Calculated properties

DFT-HSE06 run on near-interface V_O–H defect in the o-Hf0.5Zr0.5O2(100)/a-SiO2 stack, 0.6 Å into the amorphous SiO2 from interface 1 (remark: one site in one model; the passivant doesn't stay bonded at the defect; this method missed its lab check) finished: Fermi-contact term A_iso for H-1, atom of highest spin density, q = 0 = 1419.9 MHz
HSE06 ΔSCF on r²SCAN geometries run on a-In–Ga–Zn–O with cation ratio In:Ga:Zn = 2:3:1, O atom (neighbours Ga at 2.02 Å (which has 5 O), In at 2.11 Å (4 O), In at 2.14 Å (5 O); 2.54 Å from the defect) at an O vacancy (charge 0; the missing O was bonded to 2 In and 2 Ga; nearest metals Ga at 1.6 Å, In at 2.0 Å, In at 2.2 Å, Ga at 2.2 Å and Zn at 3.5 Å) (remark: not checked against measurements; a learned potential made the glass) finished: O 1s core-level shift (CLS) from the mean O binding energy in the pristine film = -0.29 eV
DD-PBE0 on HSE06 geometries run on zincblende GaP (F-43m, No. 216), vacancy-Si pair (VP–SiGa), charge +1, spin 1/2, about Cs symmetry (remark: this charge is never the stable one) finished: net spin magnetization summed over all Ga sites = 0.31 electrons, net spin magnetization summed over all P sites = 0.33 electrons, net spin magnetization summed over all Si sites = 0.36 electrons
PBE0-D3(BJ)//ωB97X-D3(BJ) run on the gas-phase protolysis SiH3N(CH3)2 + H2O2 → SiH3OOH + HN(CH3)2 finished: ΔrH(298 K) = -26.6 kJ/mol
DFT-HSE06 run on wurtzite AlN, Al-site Tc (TcAl), charge +2, spin 1, about C3v symmetry, nucleus: Al with 4 N at 1.86 to 1.97 Å, 3.07 Å from the atom with the most spin, mean of 3 alike finished: ²⁷Al CQ = 10.7 MHz, quadrupolar asymmetry parameter ηQ = 0.34, integrated spin magnetization in the atom's Voronoi volume = 0.010 electrons, atomic s spin population ρs (PAW sphere) = 0.003 electrons, net p-electron spin within the atom's projector augmented-wave sphere = 0.005 electrons, atomic d spin population ρd (PAW sphere) = 0.002 electrons
DFT-PBEsol run on β-Si3N4(10-10) with 4.5 NH2 and 4.5 NH per nm², band of the antisymmetric C-H stretch of CH3 bonded to Si (6 modes per cell) at the reacting site after the step N-H* + SiMe3(NMe2) → N-SiMe3* + HNMe2, 1.3 nm² cell (remark: not checked against measurements; the product may have lower forms) finished: per-cell infrared absorption intensity for light polarized normal to the surface = 15 km/mol
PBEsol on r²SCAN geometries run on single interstitial Rh atom in a-Ga2O3, charge +2, mean over cells (remark: not checked against measurements; a learned potential made the glass; may be too low, as a lower state was found) finished: barrier for 10 Å migration out of its deepest site = 3.09 eV
DFT-HSE06 run on interstitial O near the interface of SiO2 on Si0.5Ge0.5(001) strained to Si, 1.7 Å into the Si0.5Ge0.5 from interface 1, bonded to 2 Si at charge 0, bonded to 3 Si at charge -2 (remark: one site in one model; one charge is only metastable; its depth differs with its charge; this method missed its lab check; includes rebonding) finished: vertical transition level relative to the valence band maximum of Si0.5Ge0.5, q = -1 → 0 = -0.15 eV, energy gained by relaxing the defect in charge state 0 from the geometry of charge state -1 = 4.49 eV, ΔQ = (Σ mi ΔR_i²)^½ between charge states 0 and -1 = 16.1 amu^½ Å
TASK run on substitutional Si on the C site near the interface of nitrided SiO2 on 4H-SiC(11-20), 3.8 Å into the 4H-SiC from interface 2, at a site bonded to 4 Si (remark: one site in one model; one charge is only metastable; the same calculation in HSE06 missed its lab check) finished: position of the +2/+1 charge transition level relative to the valence-band maximum of 4H-SiC = -0.54 eV
DFT-HSE06 run on Si monovacancy near the interface between Si4O5N2 and Si(001), 2.1 Å into the Si from interface 1, at a site bonded to 4 Si (remark: one site in one model; a nearby site is lower; a lower state of another sort isn't counted; a broken-symmetry spin state; this method missed its lab check) finished: trap energy ET − EV for the +1/0 transition, referenced to the Si valence band = 0.40 eV, Ec − E(+1/0), Si = 0.72 eV, trap energy ET − EV for the +1/0 transition, with respect to the a-Si4O5N2 valence band = 2.90 eV, depth of the (+1/0) defect level below the conduction band edge of amorphous Si4O5N2 = 3.10 eV, trap energy ET − EV for the 0/-1 transition, referenced to the Si valence band = 0.80 eV, Ec − E(0/-1), Si = 0.33 eV
harmonic transition-state theory on r²SCAN+rVV10//rev-vdW-DF2 run on reaction TaCp(CO)2* → TaCp(CO)* + CO* on N-terminated ε-TaN(10-11) (remark: the same calculation in rev-vdW-DF2 missed its lab check on barriers; a pose with a barely broken bond is lower) finished: log10 of the forward rate coefficient in s⁻¹ at 200 °C = 12.0, log10 of the forward rate coefficient in s⁻¹ at 300 °C = 12.1, log10 of the forward rate coefficient in s⁻¹ at 400 °C = 12.2
r²SCAN+rVV10//rev-vdW-DF2 run on Ru(CH3C(CH)C(CH2)CH3) adsorbed on Ru/Si-terminated CsCl-type RuSi(110) precovered with 14.4 Si per nm², 0.97 nm² cell (remark: the same calculation in rev-vdW-DF2 missed its lab check on clean surfaces; the surface itself rearranges; an adsorbed state may be short-lived) finished: formation energy w.r.t. Ru(s) + CH4(g) + H2(g) = 5.05 eV